Computed values

Bi1 In1 Se2 (R3m) by GGA-PBEsol => formation energy -0.3 eV/atom